Calculated properties

formula & case & theory & remark & ε(0/-1) − E_VBM, 4H-SiC [eV] \\
\hline
interstitial C near the interface of SiO2 on 4H-SiC(1-100) & 0.6 Å into the amorphous SiO2 from interface 2, bonded to 1 O + 1 Si at charge +2, bonded to 3 Si at charge -2 & TASK & one site in one model; one charge is only metastable; includes a wider rearrangement of the stack; the same calculation in HSE06 missed its lab check & 3.13 \\